Computed values

MACE-MPA-0 (machine-learned potential) gives PuGa (#65) a formation enthalpy of -0.44 eV/atom.
DFT (PBEsol) predicts that ordered In0.2Al0.8P0.2As0.8 (#44) has a formation enthalpy of -0.40 eV/atom.
HSE06 hybrid DFT predicts that Fe6InSi (R-3m) (spins ferromagnetic) (remark: doubtful: it includes the strain energy of another functional's geometry) has a formation enthalpy of 0.07 eV/atom.
SCAN+rVV10 gives RhPdBi (#129) a formation enthalpy of -0.12 eV/atom.
mBEEF gives GeSi5 (#21) a formation enthalpy of 0.01 eV/atom.
DFT (PBEsol) gives Zr3TaC4 (Pm-3m) a formation enthalpy of -0.89 eV/atom.
PET-OMat-S (machine-learned potential) gives Mg4Pt2PdCu (#166) a formation enthalpy of -0.66 eV/atom.
N12 gives HfWZr2C4 (#166) a formation enthalpy of -0.68 eV/atom.